Crystal & System & Method & Remark & Electron affinity [eV] \\
\hline
HfSn2SSe5 & sheet, +1.5% biaxial strain in its plane & r2SCAN & - & 5.64 \\
AsSbSTe2 & two-dimensional crystal, biaxial strain ε_∥ = -1.5% & LAK & doubtful & 4.92 \\